DFT results

Compound & Space group & Case & Functional & Work function [eV] \\
\hline
orthorhombic scandium digermanide (ScGe2) & #63 & (010) slab & DFT (LDA) & 4.93 \\
rhombohedral Ti6VO12 (titanium vanadium oxide) & #148 & (21-31) slab & DFT-r2SCAN & 3.97 \\
tetragonal BaPd2Sb2 (barium palladium antimonide) & #129 & (201) slab & DFT-r2SCAN & 4.09 \\
Ti10Sn3Sb3 & P-62m & (10-10) surface & DFT-PBEsol & 4.40 \\
cubic HfRh intermetallic & #221 & (221) slab & DFT-r2SCAN & 3.67 \\
HfZn & Pm-3m & (110) surface & r2SCAN+rVV10 & 4.37 \\
(11-23)-oriented trigonal Ti6ON surface & #163 & - & DFT-r2SCAN & 3.47 \\
tetragonal Sc4NiRh intermetallic & #97 & (310) slab & DFT-r2SCAN & 3.40 \\